DFT results

formula	space group	system	theory	remark	result
polar o-phase (Pca21) Hf0.5Zr0.5O2 (010) film with 2 layers of metal ions and vacuum on both sides	-	polar axis c, Hf and Zr in alternate planes, with 2 H2O taken up on each face per 27 Å² cell	r2SCAN+rVV10	not checked against measurements	mean bond length in cation layer 1 (counted from the surface, mean of both faces) 2.130 Å
4H-SiC	P63mc	O on C's site next to interstitial H, 4H polytype, charge 0, spin 1/2, on the quasi-cubic site of C, about C1 symmetry, nucleus: O with 2 Si at 1.64 to 1.65 Å, part of the defect, 2.61 Å from the atom with the most spin	PBEsol on HSE06 geometries	this charge is never the stable one	isotropic ¹⁷O hyperfine coupling a -13.2 MHz; axial ¹⁷O hyperfine coupling b (A∥ = a + 2b) -5.98 MHz; quadrupole coupling eQVzz/h of ¹⁷O -5.31 MHz; net spin on the atom (in its Voronoi cell) 0.049 electrons
reaction Ru(C2H5)Cp(CO)* → Ru(C2H5)(CO)* + (Cp)* on Ru(10-11)	-	-	rev-vdW-DF2	this method puts whole depositions too far uphill; a bond is so stretched that an adsorbate may be little more than its pieces	reaction energy (each species adsorbed separately) -0.43 eV
bare wurtzite ZnO(10-10)	-	ordered monolayer of the phosphonic acid C18H39O3P (R-PO(OH)2 → RPO3H* + H*, R = octadecyl, H* on a surface anion), 2.98 molecules per nm², 1 per cell	rev-vdW-DF2	-	number of gauche bonds in the tails 0 per cell; mean number of bonds to the surface 2 per molecule; mean bond length from the molecule's O to the surface's Zn 1.94 Å
one Ga atom on free-standing monolayer h-BN with a single B vacancy	-	where it lands, in a periodic sheet of 71 atoms	r2SCAN+rVV10	-	highest filled level relative to the vacuum (on the atom's side) -5.89 eV; lowest empty level relative to the vacuum (on the atom's side) -1.61 eV
the aqueous oxidation of the Si-H bond of Si(OH)F2-H by H2O2	-	3 further explicit waters, etchant at 1 mol/L, multistep oxidation	ωB97M-V/SMD//B3LYP-D4	this method missed its lab check	Gibbs energy barrier at 25 °C (largest rise from the reactants or any minimum reached first) 95.0 kJ/mol; log10 of the Eyring rate per bond in s⁻¹ (25 °C, 1 mol/L of etchant) -3.8; log10 of the second-order Eyring rate constant per bond in L mol⁻¹ s⁻¹ (25 °C, dilute limit) -3.8
isolated N⁰–Ar⁰ atom pair	-	lowest electronic state found, classical scattering by the repulsive part of the potential, by centre-of-mass energy	scalar-relativistic LDA	not checked against measurements	momentum-transfer cross section (at 100 eV) 2.03 Å²; momentum-transfer cross section (at 300 eV) 1.16 Å²; momentum-transfer cross section (at 1000 eV) 0.480 Å²; momentum-transfer cross section (at 3000 eV) 0.188 Å²
reaction AlH(CH3)2* → Al(CH3)2* + H* on Al-terminated θ-CuAl2(001) precovered with 2.2 acac per nm²	-	1.83 nm² cell, acac: acetylacetonate	harmonic transition-state theory on rev-vdW-DF2	this method missed its lab check on clean surfaces' barriers; the surface itself rearranges; the layer rearranges into a lower form than its reference; the layer has a lower arrangement that the search missed; counts from the reactant's rearranged layer	log10 of the forward rate constant in s⁻¹ (200 °C) 8.6; log10 of the forward rate constant in s⁻¹ (300 °C) 9.5; log10 of the forward rate constant in s⁻¹ (400 °C) 10.1
[Mg(HO2)(H2O)5]⁺(aq)	-	octahedral, singlet, ligand bound by 1 O, protonated at O; ligand, in any protonation state: peroxide	B3LYP-D4/C-PCM with no outer waters	-	bond length from Mg to the ligand's O 2.020 Å; shortest bond length from Mg to water 2.097 Å; longest bond length from Mg to water 2.115 Å
SiCl3F adsorbed on Co/Si-terminated CoSi(100)	-	-	optB88-vdW//rev-vdW-DF2	the same calculation in rev-vdW-DF2 missed its lab check on binding energies	harmonic free energy of adsorption at 10 Pa (200 °C) 0.57 eV; harmonic free energy of adsorption at 10 Pa (300 °C) 0.82 eV; harmonic free energy of adsorption at 10 Pa (400 °C) 1.06 eV
amorphous In-Ga-Zn-O (In:Ga:Zn = 2:1:2)	-	O atom (bonded to 3 In and 1 Zn; 2.70 Å from the defect) at interstitial H (charge -1; as H on metal; nearest metals Zn at 1.7 Å, In at 1.8 Å, In at 2.4 Å, In at 3.1 Å and Zn at 3.6 Å)	HSE06 on r2SCAN geometries	such values missed their lab check; a learned potential made the glass; usually not the lowest form at this charge	quadrupole coupling C_Q of ¹⁷O -2.03 MHz
cubic indium sesquioxide	-	Co at the In position, charge 0, spin 2, on the In site with 6 O at a mean 2.18 Å, about S6 symmetry, nucleus: In with 6 O at 2.17 to 2.19 Å, 5.07 Å from the atom with the most spin, mean of 6 alike	r2SCAN on HSE06 geometries	the isotropic part lacks core polarization	isotropic ¹¹⁵In hyperfine coupling a -1.17 MHz; axial ¹¹⁵In hyperfine coupling b (A∥ = a + 2b) 0.10 MHz
a 5-atom Rh cluster on monolayer h-BN	-	lowest flat-lying form	r2SCAN+rVV10	-	shortest Rh-Rh distance within the cluster 2.56 Å; shortest distance to a surface N atom 2.15 Å; net Bader charge on the cluster 0.21 e; net Hirshfeld spin moment on the cluster 6.6 μB; adhesion energy against the free cluster frozen in this shape (positive if bound) 2.37 eV
NiH	Fm-3m	r2SCAN structure	PBEsol	-	mean Fermi velocity 4.70 ×10⁵ m/s
gas-phase insertion reaction of SiF2 with AlF3 giving Al(SiF3)F2	-	-	ωB97X-D3(BJ)	-	Al-F distance (broken bond, in the product) 3.35 Å; Al-F Mayer bond order (broken bond, in the product) 0.02; Al-Si distance (new bond in the product) 2.42 Å; Al-Si Mayer bond order (new bond in the product) 0.92; Si-F distance (new bond in the product) 1.59 Å; Si-F Mayer bond order (new bond in the product) 1.15
monoclinic zirconium oxide	P2_1/c, No. 14	vacancy–F defect pair (V(O)–F(O)), charge 0, spin 1/2, on the O site with 4 Zr at a mean 2.21 Å and the O site with 3 Zr at a mean 2.09 Å, about C1 symmetry, nucleus: Zr with 6 O at 2.04 to 2.31 Å, 3.33 Å from the atom with the most spin	r2SCAN on HSE06 geometries	hardly checked against measurements for such a metal; the orbital term is left out, and may be large; the isotropic part lacks core polarization; in a test radical the isotropic part was over 25% off the all-electron value	axial ⁹¹Zr hyperfine coupling b (A∥ = a + 2b) 2.95 MHz
W solute at the bcc Mo Σ13 (431)[-111] STGB	-	0.99 solute atoms per nm²	r2SCAN	this method missed its lab check; the solute's site lies off the boundary plane	segregation energy from its most stable site in bulk Mo (negative if bound) (most stable site) 0.02 eV
wurtzite CoO(0001) with 5.7 bridging OH per nm² (a model of cobalt's native oxide)	-	reaction aniline → NHPh* + H* (by N-H scission), 1.40 nm² cell	optB88-vdW//r2SCAN+rVV10	not checked against measurements; this method nearly closes the oxide's gap	reaction energy (from the separated reactants to the adsorbed products) -1.05 eV
asymmetric 43.1° grain boundary (3 -15 5)/(13 -9 3) (Σ37) in CsCl-type NiAl	-	-	r2SCAN	-	excess volume per area 0.41 Å; shortest Al-Al distance 2.59 Å; shortest Al-Ni distance 2.30 Å; shortest Ni-Ni distance 2.26 Å
breakdown of Ti(CH3)(NH)Cl3 already adsorbed on N/Ti-terminated TiN(100) into Ti(NH)Cl3* and CH3*	-	-	harmonic transition-state theory on rev-vdW-DF2	this method missed its lab check on barriers	log10 of the forward rate constant in s⁻¹ (200 °C) 2.1; log10 of the forward rate constant in s⁻¹ (300 °C) 3.9; log10 of the forward rate constant in s⁻¹ (400 °C) 5.1; log10 of the backward rate constant in s⁻¹ (300 °C, per site at unit coverages) -0.6
clean Co(0001) surface	-	reaction MoOCl4 → MoCl4* + O*, 0.84 nm² cell, gas at 10 Pa	transition-state theory on rev-vdW-DF2//r2SCAN+rVV10	this method missed its lab check on sticking probabilities; other bonds change too; the adsorbed molecule has a nearly broken bond; the path was followed in a higher electronic state; the product can fall back, so it assumes a further step that takes 1 s; with estimated vibrations	log10 of the net rate per site in s⁻¹, ignoring competing reactions (150 °C) -2.5; log10 of the net rate per site in s⁻¹, ignoring competing reactions (250 °C) -2.1; log10 of the net rate per site in s⁻¹, ignoring competing reactions (350 °C) -1.9; log10 of the net rate per site in s⁻¹, ignoring competing reactions (450 °C) -1.7
glassy InGaZnO4	-	O atom (bonded to 3 In; 3.67 Å from the defect) at an O vacancy (charge +2; the missing O was bonded to 2 In and 1 Ga; nearest metals Ga at 2.4 Å, In at 2.5 Å, In at 2.5 Å, Ga at 3.0 Å and Zn at 3.1 Å)	HSE06 on r2SCAN geometries	such values missed their lab check; a learned potential made the glass	quadrupole coupling C_Q of ¹⁷O 4.58 MHz
a-In-Ga-O (cation ratio In:Ga = 3:1)	-	Ga atom (neighbours O at 1.88, 1.92, 1.94 and 2.11 Å; H at 1.67 Å; nearest metal In at 3.00 Å; 1.67 Å from the defect) at an O vacancy holding one H (charge -1; as H on metal; the missing O was bonded to 3 In and 1 Ga; nearest metals In at 2.0 Å, Ga at 2.1 Å, In at 2.5 Å, In at 3.3 Å and In at 3.6 Å)	r2SCAN ΔSCF	not checked against measurements; a learned potential made the glass; it may ionize in a larger cell; metals trap two of the electrons, and in HSE06 such forms are almost never as stable as charge +1; includes a lasting rearrangement of the glass; without the cell's charged background, about 0.2 eV higher per unit of positive charge	core-level Ga 2p binding-energy shift (relative to its element's mean in the defect-free film) 0.16 eV
a-In-Zn-O (cation ratio In:Zn = 1:1)	-	O atom (bonded to 3 In and 1 Zn; 2.92 Å from the defect) at an O vacancy holding one H (charge +1; as H on metal; the missing O was bonded to 3 In and 1 Zn; nearest metals Zn at 2.0 Å, In at 2.2 Å, In at 2.2 Å, In at 2.7 Å and Zn at 3.3 Å)	HSE06 on r2SCAN geometries	such values missed their lab check; a learned potential made the glass	quadrupole coupling C_Q of ¹⁷O -2.69 MHz
amorphous In-Ga oxide (In:Ga = 1:1)	-	O atom (bonded to 3 Ga; 2.58 Å from the defect) at an O vacancy (charge 0; the missing O was bonded to 1 In and 2 Ga; nearest metals Ga at 1.6 Å, In at 1.6 Å, Ga at 2.7 Å, Ga at 3.0 Å and In at 3.2 Å)	r2SCAN	such values missed their lab check; a learned potential made the glass	quadrupole coupling C_Q of ¹⁷O 4.69 MHz; field-gradient asymmetry η 0.47
antipolar Pbca phase of Hf0.5Zr0.5O2 with Ga substituted on 6.25% of the cation sites and 1.56% of the O sites vacant for charge compensation	-	clamped to the polar phase's (001) plane at -2% biaxial strain, in its own lowest orientation, one quasi-random Hf15Zr15Ga2O63 cell	HSE06 on r2SCAN+rVV10 geometries	not checked against measurements	energy relative to the polar Pca21 film -27.5 meV per formula unit
AsBr2⁻ + Br dissociation channel of isolated AsBr3⁻	-	-	ωB97M-V//ωB97X-D3(BJ)	not checked against measurements; a ground state's spin is unsure	dissociation energy at 0 K 2.54 eV
bare monoclinic-phase HfO2 (-111) substrate	-	F atom (bonded to C; one of 3 alike) of intact adsorbed CF4, coverage 0.76 per nm²	r2SCAN+rVV10	-	bond length F-C 1.31 Å; height above the adsorbate-free surface's top heavy atom 3.3 Å
the reaction TiCl4* → TiCl3* + Cl* on Si-terminated C54-TiSi2(111) precovered with 5.9 Cl per nm²	-	1.36 nm² cell	rev-vdW-DF2	the surface itself rearranges	Ti-Cl distance in the transition state (breaking bond) 3.37 Å; magnitude of the transition state's imaginary frequency (rigid slab) 33 cm-1; net Bader charge on the adsorbate in the transition state -0.68 e; zero-point correction to the forward barrier -0.02 eV
gaseous TaCl4(OH)	-	name: tetrachloro(hydroxo)tantalum	ωB97X-D3(BJ)	-	shortest Ta-Cl distance (center to ligand) 2.280 Å; longest Ta-Cl distance (center to ligand) 2.341 Å; Ta-O distance 1.868 Å; smallest Cl-Ta-Cl angle 90 degrees; largest Cl-Ta-Cl angle 178 degrees; smallest Cl-Ta-O angle 88 degrees
zincblende boron monophosphide	-	Al at the B position, neutral	r2SCAN	-	displacement of Al from the lattice site 0.00 Å
gaseous AlH2F⁻	-	doublet, anion of: fluorodihydridoaluminium	ωB97X-D3(BJ)	-	Al-H distance (center to ligand) 1.636 Å; Al-F distance 1.726 Å; F-Al-H angle 109 degrees; H-Al-H angle 112 degrees